First-principles data

Q: What does r2SCAN+rVV10 give for LaYIrI [P-3m1]?
A: The E_form is -1.15 eV per atom.

Q: What does r2SCAN, from the Fermi surface give for WAl₅ [P6₃22]?
A: The average plasma frequency is 4.07 eV.